Simulation summary

* Cs3Pb2RbSn2 [Cc], start: r²SCAN: derived from DFT (r2SCAN) E_g (r2SCAN starting point of G0W0) 1.02 eV
* F5Sb2 [P21]: r2SCAN+rVV10 mean atomic volume 16.5 Å³/atom
* Ba2GeO6Th [P63/mmc]: r²SCAN ΔH_f -3.01 eV/atom
* (11-23) HgSSb2 surface [R3m]: r2SCAN+rVV10 (remark: perhaps lowered by a distortion) surface energy σ 0.35 J m⁻²